crystal	symmetry	case	functional	spin-up minus spin-down electron count in the atom's Voronoi cell [electrons]
m-hafnium oxide	-	pair made of a nitrogen interstitial and hafnium-site tin (N_{i}–Sn_{Hf}), charge +2, spin 1/2, about C1 symmetry, nucleus: Sn with 6 O at 2.03 to 2.29 Å, part of the defect, 3.3 Å from the atom with the most spin	PBEsol on HSE06 geometries	0.007
HfZrO4	Pc	Al on Zr's site next to W on Hf's site, polar orthorhombic phase, Hf and Zr in alternate (001) planes, charge -1, spin 1, about C1 symmetry, nucleus: O with 1 W at 2.10 Å, 2 Zr at 2.15 to 2.27 Å and 1 Hf at 2.25 Å, 2.1 Å from the atom with the most spin	r2SCAN on HSE06 geometries	0.062
4H-silicon carbide	-	pair made of silicon-site scandium and silicon-site beryllium (ScSi–BeSi), 4H polytype, charge -2, spin 1/2, on the hexagonal site of Si and the quasi-cubic site of Si, about Cs symmetry, nucleus: Si with 4 C at 1.86 to 1.89 Å, 4.5 Å from the atom with the most spin, mean of 2 alike	PBEsol on HSE06 geometries	0.008